Relaxed structures from a DFT study of Cl on Te's site in Mg3CdTe4 (P-43m)

They can include metastable forms and reference structures, such as a clean host or a free molecule. Learned potentials proposed many of the starting structures, and made any amorphous part.

A periodic cell (Cd12ClMg36Te47, charge -1), relaxed in r2SCAN+rVV10:
96
Lattice="6.4584 12.9167 6.4584 6.4584 6.4584 -12.9167 -6.4584 12.9167 -6.4584" pbc="T T T"
Mg 3.225 25.778 -16.133
Te 1.658 17.841 -14.646
Mg 3.211 16.191 -12.981
Mg 3.199 22.618 -12.969
Cd 6.441 12.905 -12.897
Cd -0.055 12.963 -12.892
Cd -0.008 19.387 -12.922
Cd 6.453 25.882 -12.902
Cd 6.133 7.331 -12.003
Te 4.789 11.287 -11.292
Te 1.646 14.59 -11.306
Te -1.634 17.725 -11.288
Te 4.827 17.721 -11.292
Te 1.656 21.005 -11.286
Te 4.795 24.208 -11.312
Mg 6.436 9.289 -10.075
Mg 3.214 12.914 -9.71
Mg 6.452 16.114 -9.691
Mg 0.027 16.168 -9.687
Mg 3.255 19.375 -9.692
Mg 9.697 19.356 -9.675
Mg 0.012 22.595 -9.694
Mg 6.433 22.62 -9.704
Mg 3.212 25.849 -9.706
Mg 9.67 25.832 -9.681
Mg 6.425 29.114 -9.734
Te 8.014 11.064 -8.314
Te 4.792 8.062 -8.086
Te 1.65 11.26 -8.094
Te -1.585 14.524 -8.128
Te 4.814 14.523 -8.095
Te 8.071 17.72 -8.104
Te 1.661 17.765 -8.072
Te 4.82 21.024 -8.083
Te 11.251 20.987 -8.121
Te 1.629 24.208 -8.093
Te 8.026 24.24 -8.091
Te 4.802 27.499 -8.112
Cd 6.474 12.749 -6.609
Mg 3.228 9.643 -6.451
Cd 0.031 12.903 -6.458
Mg 9.649 16.095 -6.462
Cd 6.496 19.399 -6.455
Mg 9.691 22.624 -6.535
Mg 3.249 16.142 -6.448
Mg -2.988 16.165 -6.412
Cd 0.131 19.502 -6.414
Mg 3.253 22.652 -6.447
Te 8.017 14.448 -4.904
Te 11.209 17.68 -4.865
Te 1.659 8.028 -4.8
Te -1.581 11.236 -4.842
Te 4.829 11.251 -4.841
Te 1.655 14.548 -4.805
Te -1.479 17.843 -4.799
Te 4.828 17.762 -4.828
Te 8.133 21.016 -4.824
Te 4.807 24.239 -4.773
Te 1.683 21.138 -4.723
Cl -3.711 14.784 -4.597
Mg 6.449 16.099 -3.279
Mg 3.226 6.38 -3.171
Mg 0.044 9.655 -3.228
Mg 3.257 12.899 -3.227
Mg -2.998 12.954 -3.211
Mg 0.059 16.169 -3.184
Mg 9.687 19.297 -3.224
Mg 3.252 19.405 -3.216
Mg 6.468 22.599 -3.25
Mg 3.129 25.763 -3.111
Mg 0.076 22.76 -3.044
Te -1.642 21.008 -1.664
Te -1.624 8.091 -1.638
Te 4.853 8.067 -1.64
Te 1.682 11.25 -1.624
Te 4.824 14.544 -1.625
Te 8.021 17.719 -1.642
Te 1.677 17.782 -1.594
Te 4.804 21.071 -1.62
Te 1.669 4.726 -1.524
Te -1.508 14.57 -1.525
Te 1.46 24.459 -1.355
Mg 3.133 22.708 -0.058
Mg 3.281 9.656 0.025
Cd 6.461 12.919 0.037
Mg 9.651 16.149 -0.009
Mg 3.26 16.162 0.027
Cd 6.416 19.4 -0.011
Cd 0.092 12.879 0.062
Te 1.654 8.077 1.641
Te 1.648 21.038 1.638
Te 4.854 11.258 1.663
Te 8.114 14.539 1.662
Te 1.663 14.572 1.664
Te 4.849 17.75 1.672
Mg 6.45 16.1 3.275

A periodic cell (Cd6ClMg18Te23, charge +1), relaxed in HSE06:
48
Lattice="6.4584 -6.4584 6.4584 6.4584 -6.4584 -6.4584 6.4584 12.9167 0" pbc="T T T"
Te 11.3 -1.636 -4.778
Te 8.053 1.626 -4.777
Te 11.263 4.829 -4.777
Cl 8.307 -4.616 -4.606
Mg 9.689 -6.321 -3.247
Mg 6.566 -3.228 -3.231
Mg 9.715 0.036 -3.211
Mg 6.439 3.238 -3.166
Mg 12.966 3.235 -3.227
Mg 9.658 6.514 -3.214
Te 11.254 -11.211 -1.666
Te 8.112 -7.996 -1.687
Te 4.892 -4.802 -1.672
Te 1.68 -1.655 -1.662
Te 11.306 -4.791 -1.623
Te 8.139 -1.635 -1.625
Te 14.588 -1.617 -1.614
Te 4.782 1.633 -1.554
Te 11.314 1.666 -1.628
Te 8.115 4.832 -1.616
Mg 9.662 -9.619 0
Cd 6.459 -6.451 0.017
Cd 12.92 -6.454 0.003
Mg 3.28 -3.235 0.01
Mg 9.726 -3.21 0.042
Cd 6.489 -0.005 -0.001
Cd 12.914 -0.005 -0.008
Mg 9.704 3.228 0.026
Cd 6.447 6.442 -0.011
Mg 16.106 -3.252 0.051
Mg 3.232 3.215 0.123
Te 8.101 -4.812 1.64
Te 4.792 -1.562 1.65
Te 14.553 1.655 1.602
Te 8.091 8.104 1.596
Te 11.34 -8.127 1.652
Te 11.304 -1.616 1.673
Te 8.12 1.605 1.654
Te 11.296 4.843 1.653
Mg 9.726 -6.437 3.212
Mg 6.483 -3.179 3.209
Mg 6.519 3.235 3.245
Mg 12.908 3.196 3.215
Mg 9.663 6.481 3.2
Mg 9.697 -0.019 3.286
Te 8.108 -1.686 4.907
Te 11.274 1.652 4.862
Cd 12.549 6.115 6.084

A periodic cell (Cd6ClMg18Te23, net moment 1 μB), relaxed in HSE06:
48
Lattice="6.4584 -6.4584 6.4584 6.4584 -6.4584 -6.4584 6.4584 12.9167 0" pbc="T T T"
Cd 6.558 -6.34 -6.362
Te 11.301 -1.61 -4.809
Te 8.053 1.62 -4.784
Te 11.266 4.815 -4.832
Cl 8.524 -4.388 -4.389
Mg 12.909 3.245 -3.262
Mg 9.695 6.449 -3.252
Mg 9.688 -6.363 -3.237
Mg 6.547 -3.225 -3.236
Mg 9.707 0.028 -3.21
Mg 6.432 3.226 -3.174
Te 8.092 -8.026 -1.692
Te 4.887 -4.821 -1.685
Te 11.305 -4.814 -1.609
Te 8.114 -1.618 -1.612
Te 14.571 -1.644 -1.637
Te 4.761 1.628 -1.58
Te 11.316 1.641 -1.622
Te 8.099 4.828 -1.625
Mg 9.674 -9.676 -0.059
Mg 3.241 -3.221 -0.068
Cd 12.921 -6.482 0.017
Cd 6.47 -6.446 0.013
Mg 9.699 -3.225 0.03
Mg 16.124 -3.242 0.041
Cd 6.464 0.017 0.012
Cd 12.944 -0.018 0.006
Mg 9.702 3.23 0.002
Cd 6.461 6.485 -0.019
Mg 3.223 3.226 0.1
Te 11.31 -8.148 1.635
Te 4.771 -1.581 1.624
Te 14.561 1.649 1.619
Te 11.285 4.835 1.629
Te 8.105 8.116 1.6
Te 8.1 -4.815 1.656
Te 11.293 -1.636 1.658
Te 8.108 1.627 1.654
Mg 9.683 -6.506 3.233
Mg 6.403 -3.221 3.218
Mg 6.476 3.237 3.236
Mg 12.91 3.216 3.222
Mg 9.678 6.479 3.213
Mg 9.677 -0.035 3.265
Te 11.25 1.637 4.827
Te 14.534 4.805 4.799
Te 11.26 8.104 4.797
Te 8.084 -1.702 4.87

A periodic cell (Cd6ClMg18Te23, charge -1), relaxed in HSE06 with forces of up to 0.10 eV/Å left:
48
Lattice="6.4584 -6.4584 6.4584 6.4584 -6.4584 -6.4584 6.4584 12.9167 0" pbc="T T T"
Cd 7.297 -6.865 -5.633
Te 11.357 -1.469 -4.814
Te 11.22 4.678 -4.843
Cl 8.34 -3.754 -4.58
Mg 9.246 -6.529 -3.648
Mg 9.745 6.393 -3.289
Mg 12.829 -3.215 -3.208
Mg 6.472 -3.002 -3.233
Mg 9.636 0.067 -3.24
Mg 6.389 3.208 -3.179
Mg 12.918 3.216 -3.227
Te 11.038 -4.889 -1.861
Te 4.978 -4.867 -1.759
Te 14.549 -1.654 -1.665
Te 11.277 1.619 -1.605
Te 14.605 4.732 -1.607
Te 8.089 4.826 -1.649
Te 8.068 -1.5 -1.545
Te 4.698 1.686 -1.52
Te 11.532 -11.483 -1.397
Cd 12.726 -6.4 -0.152
Mg 3.352 -3.264 -0.105
Mg 9.649 -3.264 -0.059
Mg 16.243 3.092 -0.056
Cd 6.53 -6.522 -0.022
Mg 16.079 -3.296 -0.005
Cd 12.92 -0.053 -0.007
Mg 9.689 3.254 0.004
Mg 3.218 3.507 0.03
Cd 6.578 6.563 -0.002
Cd 6.384 0.053 0.109
Te 11.221 -8.042 1.592
Te 14.395 -4.864 1.595
Te 8.08 -4.821 1.637
Te 11.246 -1.681 1.614
Te 14.567 1.57 1.61
Te 11.281 4.846 1.637
Te 4.839 -1.695 1.664
Te 8.072 1.696 1.668
Te 8.226 8.126 1.661
Mg 9.677 0.001 3.198
Mg 12.928 3.195 3.176
Mg 9.629 -6.466 3.263
Mg 6.373 -3.343 3.31
Mg 9.825 6.525 3.361
Te 8.013 -1.577 4.772
Te 11.285 1.617 4.805
Te 14.585 4.706 4.758

A periodic cell (Cd6ClMg18Te23, net moment 1 μB), relaxed in HSE06:
48
Lattice="6.4584 -6.4584 6.4584 6.4584 -6.4584 -6.4584 6.4584 12.9167 0" pbc="T T T"
Cd 6.546 -6.334 -6.341
Te 11.312 -1.605 -4.817
Te 8.056 1.617 -4.785
Te 11.243 4.788 -4.845
Cl 8.558 -4.366 -4.373
Mg 6.552 -3.246 -3.257
Mg 12.909 3.24 -3.281
Mg 9.691 6.44 -3.27
Mg 9.685 -6.353 -3.246
Mg 9.707 0.017 -3.213
Mg 6.421 3.22 -3.185
Te 8.084 -8.022 -1.712
Te 4.881 -4.828 -1.703
Te 11.307 -4.815 -1.606
Te 8.105 -1.622 -1.619
Te 14.556 -1.64 -1.635
Te 4.755 1.625 -1.582
Te 11.311 1.642 -1.632
Te 8.094 4.82 -1.637
Mg 9.672 -9.669 -0.071
Mg 3.242 -3.22 -0.077
Cd 12.922 -6.483 0.021
Mg 16.112 -3.254 0.019
Mg 9.691 -3.227 0.024
Cd 6.452 0.006 0.009
Cd 12.932 -0.003 0.006
Mg 9.686 3.214 -0.005
Cd 6.473 6.482 -0.032
Cd 12.912 6.459 -0.003
Mg 3.229 3.224 0.104
Te 11.308 -8.152 1.632
Te 8.09 -4.828 1.645
Te 4.767 -1.589 1.628
Te 14.557 1.656 1.613
Te 11.272 4.823 1.616
Te 8.113 8.107 1.591
Te 11.285 -1.635 1.651
Te 8.098 1.615 1.654
Mg 9.672 -6.513 3.234
Mg 6.403 -3.239 3.222
Mg 6.472 3.238 3.234
Mg 12.9 3.22 3.221
Mg 9.674 6.461 3.21
Mg 9.668 -0.047 3.268
Te 11.248 1.627 4.819
Te 14.522 4.805 4.803
Te 11.241 8.095 4.788
Te 8.08 -1.716 4.876

A periodic cell (Cd6ClMg18Te23, charge +1), relaxed in DD-RSH-CAM:
48
Lattice="6.4584 -6.4584 6.4584 6.4584 -6.4584 -6.4584 6.4584 12.9167 0" pbc="T T T"
Te 11.294 -1.642 -4.775
Te 8.056 1.629 -4.773
Te 11.26 4.826 -4.775
Cl 8.31 -4.613 -4.602
Mg 9.687 -6.318 -3.249
Mg 6.569 -3.231 -3.234
Mg 9.715 0.036 -3.211
Mg 6.439 3.238 -3.167
Mg 12.965 3.236 -3.227
Mg 9.659 6.512 -3.214
Te 11.25 -11.209 -1.67
Te 8.117 -7.999 -1.692
Te 4.888 -4.797 -1.677
Te 1.683 -1.659 -1.665
Te 11.301 -4.786 -1.628
Te 8.144 -1.64 -1.631
Te 14.591 -1.621 -1.618
Te 4.778 1.638 -1.556
Te 11.31 1.67 -1.632
Te 8.118 4.828 -1.619
Mg 9.663 -9.619 -0.001
Cd 6.459 -6.451 0.017
Cd 12.92 -6.454 0.002
Mg 3.28 -3.234 0.009
Mg 9.725 -3.21 0.042
Cd 6.49 -0.005 -0.002
Cd 12.913 -0.006 -0.007
Mg 9.704 3.228 0.026
Cd 6.446 6.441 -0.01
Mg 16.106 -3.252 0.052
Mg 3.229 3.213 0.126
Te 8.105 -4.808 1.645
Te 14.558 1.659 1.606
Te 8.095 8.11 1.599
Te 11.337 -8.132 1.656
Te 4.788 -1.565 1.654
Te 11.3 -1.621 1.677
Te 8.123 1.61 1.658
Te 11.292 4.839 1.658
Mg 9.726 -6.438 3.214
Mg 6.481 -3.179 3.211
Mg 6.519 3.235 3.244
Mg 12.909 3.196 3.215
Mg 9.661 6.482 3.199
Mg 9.697 -0.019 3.286
Te 8.113 -1.691 4.904
Te 11.269 1.656 4.858
Cd 12.554 6.12 6.09

A periodic cell (Cd6ClMg18Te23, net moment 1 μB), relaxed in DD-RSH-CAM:
48
Lattice="6.4584 -6.4584 6.4584 6.4584 -6.4584 -6.4584 6.4584 12.9167 0" pbc="T T T"
Cd 6.558 -6.341 -6.361
Te 11.295 -1.613 -4.804
Te 8.059 1.624 -4.779
Te 11.263 4.811 -4.826
Cl 8.527 -4.384 -4.382
Mg 12.911 3.246 -3.261
Mg 9.695 6.451 -3.253
Mg 9.688 -6.364 -3.238
Mg 6.545 -3.226 -3.235
Mg 9.707 0.028 -3.207
Mg 6.431 3.226 -3.174
Te 8.097 -8.027 -1.696
Te 4.882 -4.819 -1.689
Te 11.3 -4.812 -1.615
Te 8.116 -1.624 -1.616
Te 14.577 -1.647 -1.643
Te 4.756 1.631 -1.586
Te 11.314 1.648 -1.626
Te 8.105 4.825 -1.631
Mg 9.674 -9.676 -0.059
Mg 3.241 -3.221 -0.068
Cd 12.922 -6.481 0.015
Cd 6.47 -6.446 0.014
Mg 9.699 -3.226 0.03
Mg 16.124 -3.241 0.041
Cd 6.464 0.017 0.01
Cd 12.944 -0.018 0.005
Mg 9.703 3.23 0.003
Cd 6.461 6.484 -0.02
Mg 3.223 3.224 0.1
Te 11.307 -8.152 1.638
Te 4.768 -1.586 1.627
Te 14.563 1.653 1.622
Te 11.282 4.83 1.636
Te 8.108 8.12 1.603
Te 8.103 -4.81 1.662
Te 11.286 -1.639 1.663
Te 8.114 1.63 1.658
Mg 9.683 -6.507 3.232
Mg 6.401 -3.222 3.219
Mg 6.476 3.237 3.235
Mg 12.911 3.217 3.223
Mg 9.678 6.48 3.212
Mg 9.677 -0.035 3.268
Te 11.247 1.643 4.822
Te 14.539 4.803 4.796
Te 11.255 8.106 4.794
Te 8.087 -1.708 4.866

A periodic cell (Cd6ClMg18Te23, charge -1), relaxed in DD-RSH-CAM with forces of up to 0.16 eV/Å left:
48
Lattice="6.4584 -6.4584 6.4584 6.4584 -6.4584 -6.4584 6.4584 12.9167 0" pbc="T T T"
Cd 7.316 -6.852 -5.639
Te 11.346 -1.484 -4.811
Te 11.233 4.693 -4.84
Cl 8.265 -3.724 -4.646
Mg 9.284 -6.588 -3.611
Mg 9.749 6.397 -3.281
Mg 12.831 -3.217 -3.211
Mg 6.479 -2.994 -3.246
Mg 9.637 0.067 -3.245
Mg 6.391 3.209 -3.178
Mg 12.92 3.214 -3.223
Te 11.03 -4.884 -1.871
Te 4.979 -4.855 -1.763
Te 14.548 -1.658 -1.667
Te 8.093 4.822 -1.651
Te 8.134 11.163 -1.701
Te 8.077 -1.503 -1.554
Te 11.269 1.622 -1.609
Te 14.603 4.702 -1.584
Te 4.69 1.699 -1.518
Te 11.525 -11.479 -1.404
Cd 12.733 -6.395 -0.153
Mg 3.35 -3.27 -0.097
Mg 9.649 -3.264 -0.06
Cd 6.524 -6.517 -0.019
Mg 16.091 -3.279 -0.002
Cd 12.919 -0.05 -0.004
Mg 16.249 3.085 -0.034
Mg 9.688 3.255 0.006
Mg 3.189 3.504 0.041
Cd 6.561 6.553 -0.005
Cd 6.383 0.055 0.098
Te 11.218 -8.034 1.598
Te 14.405 -4.85 1.596
Te 8.093 -4.822 1.638
Te 11.245 -1.686 1.616
Te 14.57 1.569 1.626
Te 11.275 4.845 1.642
Te 4.862 -1.723 1.661
Te 8.073 1.7 1.666
Te 8.218 8.124 1.661
Mg 9.677 0.004 3.191
Mg 12.926 3.199 3.181
Mg 9.635 -6.461 3.268
Mg 6.392 -3.351 3.313
Mg 9.815 6.527 3.358
Te 8.021 -1.571 4.763
Te 11.274 1.622 4.801

A periodic cell (Cd6ClMg18Te23, net moment 1 μB), relaxed in DD-RSH-CAM:
48
Lattice="6.4584 -6.4584 6.4584 6.4584 -6.4584 -6.4584 6.4584 12.9167 0" pbc="T T T"
Cd 6.546 -6.335 -6.34
Te 11.305 -1.608 -4.812
Te 8.062 1.62 -4.78
Te 11.239 4.784 -4.838
Cl 8.561 -4.361 -4.367
Mg 6.55 -3.247 -3.257
Mg 12.911 3.241 -3.281
Mg 9.691 6.441 -3.271
Mg 9.685 -6.353 -3.247
Mg 9.707 0.017 -3.211
Mg 6.421 3.22 -3.186
Te 8.089 -8.024 -1.716
Te 4.876 -4.826 -1.707
Te 11.302 -4.812 -1.612
Te 8.108 -1.628 -1.623
Te 14.561 -1.643 -1.641
Te 4.75 1.628 -1.588
Te 11.308 1.648 -1.636
Te 8.099 4.817 -1.643
Mg 9.672 -9.669 -0.071
Mg 3.242 -3.22 -0.076
Cd 12.923 -6.482 0.02
Mg 16.112 -3.253 0.019
Mg 9.69 -3.228 0.025
Cd 6.453 0.006 0.008
Cd 12.932 -0.003 0.005
Mg 9.686 3.215 -0.005
Cd 6.473 6.481 -0.033
Cd 12.912 6.459 -0.002
Mg 3.229 3.223 0.105
Te 11.305 -8.157 1.635
Te 4.765 -1.593 1.631
Te 14.56 1.661 1.616
Te 11.269 4.818 1.623
Te 8.116 8.112 1.594
Te 8.093 -4.823 1.651
Te 11.278 -1.638 1.655
Te 8.104 1.618 1.659
Mg 9.672 -6.513 3.232
Mg 6.401 -3.24 3.222
Mg 6.471 3.238 3.234
Mg 12.902 3.221 3.221
Mg 9.674 6.463 3.208
Mg 9.668 -0.047 3.27
Te 11.245 1.633 4.815
Te 14.527 4.803 4.799
Te 11.236 8.097 4.784
Te 8.082 -1.722 4.871
